Within r²SCAN, PtS (P42/mmc, No. 131) is found to have a Voigt–Reuss–Hill shear modulus of 35.59 GPa, a polycrystalline Young's modulus (Hill) of 98.69 GPa, a second-order elastic constant C11 of 214.9 GPa, a second-order elastic constant C12 of 58.27 GPa, a second-order elastic constant C13 of 128.1 GPa and a second-order elastic constant C33 of 322.6 GPa.
Ta2MnVPt4 (Cmmm, No. 65) was studied in SevenNet-l3i5 (machine-learned potential), where its average volume per atom equals 15 Å^3/atom.